With HSE06, we obtain for SnAl2MgN4 [#121] a calculated bandgap of 3.38 eV. With HSE06, we obtain for Mg3Na2F8 [#12] a calculated bandgap of 9.01 eV. With HSE06, we obtain for brucite magnesium hydroxide a calculated bandgap of 6.45 eV. Calculations on BiPtSc [#216] with r2SCAN yield a calculated bandgap of 0.00 eV.